compound, space group, functional, formation enthalpy [eV atom⁻¹]
BaGa2SnSe6, C2/c, r2SCAN+rVV10, -0.93
Ni12 P7 Yb2, "P-6, No. 174", r²SCAN, -0.78
LiMn4O8, P2/m, r2SCAN+U, -1.93
Fe5 Ti2, "P6/mmm, No. 191", PBE, -0.15
Ni2HfS4, C2/m, r2SCAN+rVV10, -0.99
O12 Sb4 Tl3, "R-3, No. 148", r²SCAN, -1.36
magnesium thioaluminate (MgAl2S4), "R-3m, No. 166", r2SCAN+rVV10, -1.38
Ba2 Bi1 La1 O6, "R-3, No. 148", r2SCAN+rVV10, -2.67
F7 H1 I1 K1, "Amm2, No. 38", r²SCAN, -1.95
Li2 Mo1 N2, "R3m, No. 160", r²SCAN, -0.72
r-boron monosulfide, "R-3m, No. 166", r2SCAN+rVV10, -0.49
Au1 Cl1 Cs1 I2, "I4/mmm, No. 139", r²SCAN, -0.98